1. bare Mo(110), reaction C6H17N2Si* + H2 → SiMe2(NMe2)2 + H* at a full inhibitor layer of bis(dimethylamino)dimethylsilane (bound by SiMe2(NMe2)2 → SiC6H17N2* + ½ H2; 2.0 per nm²), 1.54 nm² cell, gas at 10 Pa: transition-state theory on r2SCAN+rVV10 (remark: this method missed its lab check on layers' densities and losses; a barrierless path may exist; a higher saddle may lie on the way; the loss may only thin the layer) log10 of the site-normalized net reaction rate in s⁻¹ at 150 °C, with competing channels neglected -1.4, log10 of the site-normalized net reaction rate in s⁻¹ at 250 °C, with competing channels neglected 1.5, log10 of the site-normalized net reaction rate in s⁻¹ at 350 °C, with competing channels neglected 2.9, log10 of the site-normalized net reaction rate in s⁻¹ at 450 °C, with competing channels neglected 3.0
2. clean Ru(0001), reaction [C6H6N]* + Ru(dmbd)(CO)3 → [C6H6N]Ru(dmbd)(CO)2* + CO (Ru(dmbd)(CO)3 = tricarbonyl(2,3-dimethylbutadiene)ruthenium) at a full inhibitor layer of aniline (bound by aniline → C6H6N* + ½ H2; 1.9 per nm²), 1.57 nm² cell, gas at 10 Pa: transition-state theory on r2SCAN+rVV10 (remark: not checked against measurements; from a constrained structure, not a true saddle; the product can fall back, so it assumes a further step that takes 1 s; with estimated vibrations) log10 of the site-normalized net reaction rate in s⁻¹ at 150 °C, with competing channels neglected 1.2, log10 of the site-normalized net reaction rate in s⁻¹ at 250 °C, with competing channels neglected 0.4, log10 of the site-normalized net reaction rate in s⁻¹ at 350 °C, with competing channels neglected -0.7
3. clean W(110), reaction Ru(tmm)(CO)3 → C7H5O3Ru* + H* (by C-H scission; Ru(tmm)(CO)3 = tricarbonyl(trimethylenemethane)ruthenium) at a full inhibitor layer of aniline (bound by aniline → C6H6N* + ½ H2; 2.0 per nm²), less one molecule per cell,, 1.48 nm² cell, gas at 10 Pa: transition-state theory on rev-vdW-DF2//r2SCAN+rVV10 (remark: not checked against measurements; with estimated vibrations) log10 of the site-normalized net reaction rate in s⁻¹ at 150 °C, with competing channels neglected 4.2, log10 of the site-normalized net reaction rate in s⁻¹ at 250 °C, with competing channels neglected 4.2, log10 of the site-normalized net reaction rate in s⁻¹ at 350 °C, with competing channels neglected 4.1
4. NH2/NH-terminated amorphous Si3N4 (4.3 NH2/nm², 4.3 NH/nm²), reaction N-H* + butanal → N-(butanal·H)*, 1.16 nm² cell, gas at 10 Pa: transition-state theory on rev-vdW-DF2//r2SCAN+rVV10 (remark: this method missed its lab check on sticking probabilities; includes a surface proton's move; its edge-sharing tetrahedra may be unusually reactive; one patch of a glass that a learned potential made; the product can fall back, so it assumes a further step that takes 1 s; the slab has a lower form; with estimated vibrations) log10 of the site-normalized net reaction rate in s⁻¹ at 150 °C, with competing channels neglected -13.6, log10 of the site-normalized net reaction rate in s⁻¹ at 250 °C, with competing channels neglected -13.8, log10 of the site-normalized net reaction rate in s⁻¹ at 350 °C, with competing channels neglected -13.9, log10 of the site-normalized net reaction rate in s⁻¹ at 450 °C, with competing channels neglected -14.0
5. a-SiO2 (4.1 OH/nm²), reaction O-H* + Ru(EtCp)2 → O-Ru(EtCp)* + EtCpH (Ru(EtCp)2 = bis(ethylcyclopentadienyl)ruthenium) at a full inhibitor layer of trimethoxy(propyl)silane (bound by Si(nPr)(OMe)3 + H* → SiC5H13O2* + CH4O; 2.8 per nm²), 1.45 nm² cell, gas at 10 Pa: transition-state theory on r2SCAN+rVV10 (remark: not checked against measurements; from a constrained structure, not a true saddle; one patch of a glass that a learned potential made; the final products' energy is unknown; the slab has a lower form; with estimated vibrations) log10 of the site-normalized net reaction rate in s⁻¹ at 150 °C, with competing channels neglected -77.4, log10 of the site-normalized net reaction rate in s⁻¹ at 250 °C, with competing channels neglected -63.3, log10 of the site-normalized net reaction rate in s⁻¹ at 350 °C, with competing channels neglected -53.6
6. amorphous HfO2 with 6.7 OH per nm², reaction Si(nBu)(OH)3 → C4H11O3Si* + H* (by O-H scission; Si(nBu)(OH)3 = butyltrihydroxysilane), 1.19 nm² cell, gas at 10 Pa: transition-state theory on ωB97M-V//r2SCAN+rVV10 (remark: r2SCAN+rVV10 missed its lab check on sticking probabilities; one patch of a glass that a learned potential made; other bonds change too; the product can fall back, so it assumes a further step that takes 1 s; the product is barely a minimum) log10 of the site-normalized net reaction rate in s⁻¹ at 150 °C, with competing channels neglected -3.3, log10 of the site-normalized net reaction rate in s⁻¹ at 250 °C, with competing channels neglected -2.7, log10 of the site-normalized net reaction rate in s⁻¹ at 350 °C, with competing channels neglected -3.3, log10 of the site-normalized net reaction rate in s⁻¹ at 450 °C, with competing channels neglected -5.1
7. clean Cu(111), reaction Zr(NMe2)4 → C8H23N4Zr* + H* (by C-H scission; Zr(NMe2)4 = tetrakis(dimethylamido)zirconium) at a full inhibitor layer of butanethiol (bound by BuSH → C4H9S* + ½ H2; 6.1 per nm²), less one molecule per cell,, 1.48 nm² cell, gas at 10 Pa: transition-state theory on rev-vdW-DF2//r2SCAN+rVV10 (remark: not checked against measurements; a product has no bond to the surface, and might desorb; with estimated vibrations) log10 of the site-normalized net reaction rate in s⁻¹ at 150 °C, with competing channels neglected -29.7, log10 of the site-normalized net reaction rate in s⁻¹ at 250 °C, with competing channels neglected -24.9, log10 of the site-normalized net reaction rate in s⁻¹ at 350 °C, with competing channels neglected -21.6
8. a-Al2O3 (7.2 OH/nm²), reaction O-H* + AsH3 → O-AsH2* + H2, 1.11 nm² cell, gas at 10 Pa: transition-state theory on HSE06-D3(BJ)//r2SCAN+rVV10 (remark: r2SCAN+rVV10 missed its lab check on sticking probabilities; a lower path may exist; a product has no bond to the surface, and might desorb; includes a surface proton's move; one patch of a glass that a learned potential made; the slab has a lower form) log10 of the site-normalized net reaction rate in s⁻¹ at 150 °C, with competing channels neglected -18.0, log10 of the site-normalized net reaction rate in s⁻¹ at 250 °C, with competing channels neglected -14.5, log10 of the site-normalized net reaction rate in s⁻¹ at 350 °C, with competing channels neglected -12.1, log10 of the site-normalized net reaction rate in s⁻¹ at 450 °C, with competing channels neglected -10.4